crystal, case, method, remark, Bader charge of Ta (ground state) [e], "Bader charge of Ta (with the core hole, counting its charge) [e]"
adsorbate-free Ta(110), "surface Ta atom (bonded to 10 Ta, and to Mo and Cl of the adsorbate; level with the adsorbate-free surface's top heavy atom) beside reacted MoCl5 (split into Mo (on Ta) and 5 × Cl (on Ta)), 0.81 nm⁻² coverage", r2SCAN on r2SCAN+rVV10 geometries, other products may be lower, 0.32, -0.39